Within r²SCAN, LaGa4Al (Cmcm) is found to have a C44 of 17.4 GPa, a C55 of 36.7 GPa and a C66 of 21.2 GPa.

Within r²SCAN+rVV10, C₁₀H₂₈ClN₅O₁₁S (#5) is found to have a C11 of 30.8 GPa, a C12 of 9.1 GPa, a C13 of 22.4 GPa, a C22 of 30.4 GPa, a C23 of 18.5 GPa and a C33 of 45.8 GPa.

Within r²SCAN, Ni₆InBi (#123) is found to have a C11 of 239 GPa, a C12 of 134 GPa, a C13 of 135 GPa, a C33 of 233 GPa, a C44 of 89.2 GPa and a C66 of 89.3 GPa.

Gd₃AuO₆ (#2) was studied in r²SCAN, where its C45 equals 5.1 GPa, its C46 equals -6.3 GPa and its C56 equals -7.6 GPa.

Within r²SCAN, La₄Sn₂O (#139) is found to have a C11 of 122 GPa, a C12 of 42.0 GPa, a C13 of 39.8 GPa, a C33 of 83.6 GPa, a C44 of 23.8 GPa and a C66 of 40.4 GPa.

Zr₄IrCu (#97) was studied in r²SCAN, where its C11 equals 182 GPa, its C12 equals 143 GPa, its C13 equals 94.1 GPa, its C33 equals 176 GPa, its C44 equals 31.3 GPa and its C66 equals 18.4 GPa.

Sc₂Ni₂Si (#71) was studied in r²SCAN, where its C44 equals 27.9 GPa, its C55 equals 22.8 GPa and its C66 equals 89.2 GPa.

Within r²SCAN, Sr₄Ti₅Si₄O₂₂ (#12) is found to have a C44 of 54.6 GPa, a C55 of 57.5 GPa, a C66 of 79.4 GPa, a C15 of -3.8 GPa, a C25 of -4.1 GPa and a C35 of -0.5 GPa.

Within r²SCAN, BaCu₂In₅ (#71) is found to have a C11 of 88.9 GPa, a C12 of 38.6 GPa, a C13 of 29.7 GPa, a C22 of 118 GPa, a C23 of 33.3 GPa and a C33 of 88.9 GPa.

Within r²SCAN+rVV10, ordered Bi₂Se₂.₅S₀.₅ (#12) is found to have a C46 of -9.2 GPa.

Co3PdTe8 (C2/m) was studied in r²SCAN+rVV10, where its C11 equals 47.4 GPa, its C12 equals 31.5 GPa, its C13 equals 33.7 GPa, its C22 equals 122 GPa, its C23 equals 56.8 GPa and its C33 equals 125 GPa.

Within r²SCAN, Ca₂BiIrO₆ (#148) is found to have a C11 of 242 GPa, a C12 of 117 GPa, a C13 of 80.0 GPa, a C33 of 157 GPa, a C44 of 44.4 GPa and a C14 of -13.6 GPa.

Within r²SCAN+U, NiTe4O12 (P1) is found to have a C24 of 9.9 GPa, a C25 of 6.0 GPa, a C26 of -20.2 GPa, a C34 of 19.2 GPa, a C35 of -17.6 GPa and a C36 of 5.5 GPa.

Within r²SCAN, Na5TaO5 (C2/c) is found to have a C11 of 130 GPa, a C12 of 44.4 GPa, a C13 of 26.1 GPa, a C22 of 78.3 GPa, a C23 of 53.5 GPa and a C33 of 103 GPa.

Sr₃Ir₄Sn₄ (#217) was studied in r²SCAN, where its C11 equals 146 GPa, its C12 equals 82.4 GPa and its C44 equals 40.1 GPa.

CrNi₂B₄ (#71) was studied in r²SCAN, where its C44 equals 149 GPa, its C55 equals 149 GPa and its C66 equals 139 GPa.

Within r²SCAN+rVV10, Ba₂AlBiAs (#11) is found to have a C11 of 43.7 GPa, a C12 of 10.8 GPa, a C13 of 19.8 GPa, a C22 of 39.1 GPa, a C23 of 22.1 GPa and a C33 of 50.5 GPa.

Within r²SCAN, CaInGaF6 (P312) is found to have a C11 of 68.0 GPa, a C12 of 51.5 GPa, a C13 of 22.5 GPa, a C33 of 27.1 GPa, a C44 of 9.1 GPa and a C15 of 3.3 GPa.

Within r²SCAN+U, Sr3MgMn2O7 (Pmm2) is found to have a C11 of 195 GPa, a C12 of 84.5 GPa, a C13 of 71.2 GPa, a C22 of 258 GPa, a C23 of 69.9 GPa and a C33 of 202 GPa.

Within r²SCAN+rVV10, monoclinic GeP (#12) is found to have a C44 of 27.7 GPa, a C55 of 24.0 GPa, a C66 of 40.8 GPa, a C15 of 21.1 GPa, a C25 of 10.9 GPa and a C35 of 23.4 GPa.

Within r²SCAN+rVV10, Sr₂AuP₂ (#12) is found to have a C46 of -3.1 GPa.

Within r²SCAN, NbAu2Zn (P4/mmm) is found to have a C11 of 208 GPa, a C12 of 132 GPa, a C13 of 144 GPa, a C33 of 190 GPa, a C44 of 78.2 GPa and a C66 of 49.3 GPa.

Sr₃Fe₂O₇ (#139) was studied in r²SCAN+U, where its C11 equals 241 GPa, its C12 equals 83.2 GPa, its C13 equals 90.2 GPa, its C33 equals 243 GPa, its C44 equals 78.6 GPa and its C66 equals 94.7 GPa.

Within r²SCAN, Ca₂IrCuAl (#44) is found to have a C11 of 138 GPa, a C12 of 46.0 GPa, a C13 of 58.4 GPa, a C22 of 98.2 GPa, a C23 of 43.8 GPa and a C33 of 134 GPa.

Within r²SCAN, Ca₈In₂Sn (#12) is found to have a C44 of 26.4 GPa, a C55 of 10.8 GPa, a C66 of 22.9 GPa, a C15 of -6.8 GPa, a C25 of -0.4 GPa and a C35 of 1.4 GPa.

Within r²SCAN, Mg₆Pd₅As (#71) is found to have a C11 of 149 GPa, a C12 of 92.8 GPa, a C13 of 48.6 GPa, a C22 of 106 GPa, a C23 of 84.5 GPa and a C33 of 150 GPa.

Sr3Al4 (Immm) was studied in r²SCAN, where its C11 equals 86.4 GPa, its C12 equals 17.8 GPa, its C13 equals 17.0 GPa, its C22 equals 47.0 GPa, its C23 equals 24.7 GPa and its C33 equals 60.4 GPa.

VNi₂Rh₆ (#12) was studied in r²SCAN, where its C11 equals 412 GPa, its C12 equals 197 GPa, its C13 equals 137 GPa, its C22 equals 351 GPa, its C23 equals 189 GPa and its C33 equals 426 GPa.

MnTaO₄ (#12) was studied in r²SCAN+U, where its C46 equals 2.9 GPa.

Ag2CuSiSe4 (I-4) was studied in r²SCAN, where its C16 equals -1.6 GPa.

La₂Mg₃Cu₂ (#12) was studied in r²SCAN, where its C46 equals -5.9 GPa.

Within r²SCAN, Y2Cu2Ag (Cmmm) is found to have a C11 of 108 GPa, a C12 of 68.0 GPa, a C13 of 69.4 GPa, a C22 of 121 GPa, a C23 of 50.3 GPa and a C33 of 92.4 GPa.